First-principles data

formula & theory & work of separation [J/m²] & shortest distance across [Å] & contact potential [eV] \\
\hline
Pd$_2$B(010)/Ti$_2$AlN(0001) stack & r2SCAN+rVV10 & 4.19 & 2.36 & -0.21 \\